[HSE06+D3] BiScTe3 (space group #160), two-dimensional (2D) nanosheet, 1 layer: energy of cleavage = 0.26 J/m^2
[PET-OMat-S (machine-learned potential)] MgMnCu2S4 (space group #121), (100) slab, 5.3 Å film: specific surface energy = 0.82 J/m^2
[r2SCAN] CaPtAl (space group #57): unit-cell edge length a = 5.859 Å, b-axis lattice constant = 7.519 Å, cell parameter along the c axis = 5.663 Å, crystal density = 6.979 g/cm³, mean nearest-neighbour (NN) spacing = 2.682 Å, closest atom–atom distance = 2.526 Å
[CAM-B3LYP] Rb3K3Cd6AsP5 (space group #157): theoretical E_gap = 3.30 eV
[BLYP] SrNi2In2, (001)-oriented slab, about 10 Å thick (on the ordered crystal's own axes): WF = 3.73 eV
[HSE06] Pb3CdSeTe3 (space group Pmmm), neutral Pb vacancy (site 2 of 2), 32-atom cell (remark: doubtful: the moment doesn't fit the electron count, so bands are partly filled on this k-mesh): theoretical HOMO-LUMO gap = 0.000 eV, net spin magnetic moment per cell = 1.5 μB, largest atomic spin magnetic moment = 0.179 μB
[r2SCAN] RhCoNiAl3 (space group P4mm), Cu substituting for Rh, 1 in 4 (remark: doubtful: it includes the strain energy of another functional's geometry): substitution energy E_sub = 1.94 eV
[HSE06] ScHf5N5 (space group #2), C substitutional on N (C_N) (site 2 of 3), 1 in 15: density of states within about 0.4 eV of the Fermi energy = 0.248 states/eV per atom